Calculated properties

When BiScO4 [P2/c] is calculated with r2SCAN meta-GGA, the Bi-projected ⟨ω_ph⟩ is 154 1/cm, the Sc-projected ⟨ω_ph⟩ is 268 1/cm and the O-projected ⟨ω_ph⟩ is 416 1/cm.

We ran r2SCAN+rVV10 on Mo2SeS3 [P-6m2] and found that its Mo-projected ⟨ω_ph⟩ is 243 1/cm, its Se-projected ⟨ω_ph⟩ is 198 1/cm and its S-projected ⟨ω_ph⟩ is 316 1/cm.

We ran r2SCAN+U on tetragonal CrCuSbO6 [P42nm, no. 102] and found that its Cu-projected ⟨ω_ph⟩ is 251 1/cm, its Cr-projected ⟨ω_ph⟩ is 315 1/cm, its Sb-projected ⟨ω_ph⟩ is 222 1/cm and its O-projected ⟨ω_ph⟩ is 462 1/cm.

We ran r2SCAN meta-GGA on delafossite RhPdO2 and found that its Pd-projected ⟨ω_ph⟩ is 145 1/cm, its Rh-projected ⟨ω_ph⟩ is 267 1/cm and its O-projected ⟨ω_ph⟩ is 554 1/cm.

When KAu2O4 [I41/a] is calculated with r2SCAN meta-GGA, the centroid of the phonon DOS is 313 1/cm, the equivalent Debye temperature for the first phonon frequency moment is 601 K, the largest frequency gap in the phonon band structure is 67 1/cm, the E_ZPE is 58.2 meV/atom and the specific isochoric heat capacity c_v at T = 298 K is 0.280 kJ/(kg K).

When tetragonal In2CuPS2 [I-4m2, no. 119] is calculated with r2SCAN meta-GGA, the centroid of the phonon DOS is 192 1/cm, the equivalent Debye temperature for the first phonon frequency moment is 369 K, the largest frequency gap in the phonon band structure is 45 1/cm, the E_ZPE is 35.8 meV/atom and the specific isochoric heat capacity c_v at T = 298 K is 0.352 kJ/(kg K).

When orthorhombic Cs2Se [Pnma, no. 62] is calculated with r2SCAN+rVV10, the Cs-projected ⟨ω_ph⟩ is 54 1/cm and the Se-projected ⟨ω_ph⟩ is 87 1/cm.

We ran r2SCAN+rVV10 on triclinic C5H6AgClN2O4 [P-1, no. 2] and found that its Ag-projected ⟨ω_ph⟩ is 89 1/cm, its C-projected ⟨ω_ph⟩ is 863 1/cm, its O-projected ⟨ω_ph⟩ is 464 1/cm, its N-projected ⟨ω_ph⟩ is 701 1/cm, its H-projected ⟨ω_ph⟩ is 1699 1/cm and its Cl-projected ⟨ω_ph⟩ is 634 1/cm.

We ran r2SCAN meta-GGA on hexagonal Al3BC3 [P63cm, no. 185] and found that its Al-projected ⟨ω_ph⟩ is 369 1/cm, its B-projected ⟨ω_ph⟩ is 703 1/cm and its C-projected ⟨ω_ph⟩ is 671 1/cm.

We ran r2SCAN+U on orthorhombic NiGd2BaO5 [Immm, no. 71] and found that its Ba-projected ⟨ω_ph⟩ is 90 1/cm, its Gd-projected ⟨ω_ph⟩ is 145 1/cm, its Ni-projected ⟨ω_ph⟩ is 226 1/cm and its O-projected ⟨ω_ph⟩ is 362 1/cm.

When monoclinic K3LuP2O8 [P21/m, no. 11] is calculated with r2SCAN meta-GGA, the K-projected ⟨ω_ph⟩ is 135 1/cm, the Lu-projected ⟨ω_ph⟩ is 134 1/cm, the P-projected ⟨ω_ph⟩ is 644 1/cm and the O-projected ⟨ω_ph⟩ is 480 1/cm.

When cubic Tl3LiF6 [Fm-3m, no. 225] is calculated with r2SCAN meta-GGA, the Li-projected ⟨ω_ph⟩ is 278 1/cm, the Tl-projected ⟨ω_ph⟩ is 68 1/cm and the F-projected ⟨ω_ph⟩ is 210 1/cm.

When cubic Rb2B12H12 [Fm-3, no. 202] is calculated with r2SCAN meta-GGA, the Rb-projected ⟨ω_ph⟩ is 67 1/cm, the B-projected ⟨ω_ph⟩ is 721 1/cm and the H-projected ⟨ω_ph⟩ is 1379 1/cm.

We ran r2SCAN+rVV10 on rhombohedral InYBa3S6 [R-3c, no. 167] and found that its Ba-projected ⟨ω_ph⟩ is 88 1/cm, its Y-projected ⟨ω_ph⟩ is 147 1/cm, its In-projected ⟨ω_ph⟩ is 126 1/cm and its S-projected ⟨ω_ph⟩ is 209 1/cm.

We ran r2SCAN+rVV10 on tetragonal AlGaMgSe4 [I-4, no. 82] and found that its Mg-projected ⟨ω_ph⟩ is 246 1/cm, its Ga-projected ⟨ω_ph⟩ is 178 1/cm, its Al-projected ⟨ω_ph⟩ is 316 1/cm and its Se-projected ⟨ω_ph⟩ is 147 1/cm.

We ran r2SCAN meta-GGA on NASICON-type AgHf2P3O12 and found that its Ag-projected ⟨ω_ph⟩ is 51 1/cm, its Hf-projected ⟨ω_ph⟩ is 163 1/cm, its P-projected ⟨ω_ph⟩ is 660 1/cm and its O-projected ⟨ω_ph⟩ is 504 1/cm.

We ran r2SCAN meta-GGA on triclinic Pb3P4O13 [P-1, no. 2] and found that its Pb-projected ⟨ω_ph⟩ is 70 1/cm, its P-projected ⟨ω_ph⟩ is 626 1/cm and its O-projected ⟨ω_ph⟩ is 494 1/cm.

When tetragonal SnBeAg2Te4 [I-42m, no. 121] is calculated with r2SCAN+rVV10, the Ag-projected ⟨ω_ph⟩ is 83 1/cm, the Be-projected ⟨ω_ph⟩ is 386 1/cm, the Sn-projected ⟨ω_ph⟩ is 124 1/cm and the Te-projected ⟨ω_ph⟩ is 108 1/cm.

When C4H12O14P2Zn [P-1] is calculated with r2SCAN+rVV10, the Zn-projected ⟨ω_ph⟩ is 169 1/cm, the H-projected ⟨ω_ph⟩ is 1673 1/cm, the C-projected ⟨ω_ph⟩ is 913 1/cm, the P-projected ⟨ω_ph⟩ is 639 1/cm and the O-projected ⟨ω_ph⟩ is 503 1/cm.

When triclinic Ca2MgFeC4O12 [P-1, no. 2] is calculated with r2SCAN+U, the Ca-projected ⟨ω_ph⟩ is 208 1/cm, the Mg-projected ⟨ω_ph⟩ is 309 1/cm, the Fe-projected ⟨ω_ph⟩ is 201 1/cm, the C-projected ⟨ω_ph⟩ is 1015 1/cm and the O-projected ⟨ω_ph⟩ is 516 1/cm.

When cubic Pd10Mg5Si16 [F-43m, no. 216] is calculated with r2SCAN meta-GGA, the Mg-projected ⟨ω_ph⟩ is 186 1/cm, the Pd-projected ⟨ω_ph⟩ is 145 1/cm and the Si-projected ⟨ω_ph⟩ is 297 1/cm.

When tetragonal Cr12Ga2Zn3S24 [I-4m2, no. 119] is calculated with r2SCAN meta-GGA, the Zn-projected ⟨ω_ph⟩ is 152 1/cm, the Ga-projected ⟨ω_ph⟩ is 180 1/cm, the Cr-projected ⟨ω_ph⟩ is 237 1/cm and the S-projected ⟨ω_ph⟩ is 277 1/cm.

When cubic Cr4ZnCuS8 [F-43m, no. 216] is calculated with r2SCAN meta-GGA, the Cu-projected ⟨ω_ph⟩ is 140 1/cm, the Zn-projected ⟨ω_ph⟩ is 153 1/cm, the Cr-projected ⟨ω_ph⟩ is 221 1/cm and the S-projected ⟨ω_ph⟩ is 271 1/cm.

When tetragonal Sn2ZnCdSb4 [I-4, no. 82] is calculated with r2SCAN+rVV10, the Cd-projected ⟨ω_ph⟩ is 100 1/cm, the Zn-projected ⟨ω_ph⟩ is 138 1/cm, the Sn-projected ⟨ω_ph⟩ is 125 1/cm and the Sb-projected ⟨ω_ph⟩ is 120 1/cm.